W2MoGe3Si3 (space group I4mm, #107), -1% (001) biaxial strain by PET-MAD-S 1.6 (machine-learned potential) -> atomic volume 13.9 Å³ per atom
Co4GeSi3 (space group R3, #146), at a pressure of 8 GPa by r2SCAN -> atomic volume 10.6 Å³ per atom
Li4Fe5Sb3O16 (space group P1) by PBE+U -> atomic volume 11.4 Å³ per atom
antiperovskite Na3OI by PBE+D3 -> atomic volume 20.5 Å³ per atom